Simulation summary

compound; space group; system; theory; result
VWSi2C4; P3m1; on the lattice of NbWSi2C4; SCAN; density of states within about 0.2 eV of the Fermi level 0.312 states/eV per atom
LaPt2Ga; R-3m; -; PBEsol; "resistivity times mean free path, ρλ (mean over directions) 12.42 10⁻¹⁶ Ω m²; resistivity times mean free path, ρλ (in the basal plane) 11.01 10⁻¹⁶ Ω m²; resistivity times mean free path, ρλ (along c) 16.73 10⁻¹⁶ Ω m²; Poisson's ratio (Hill average) 0.354; longitudinal speed of sound in a polycrystal 3.631 km/s; transverse speed of sound in a polycrystal 1.728 km/s"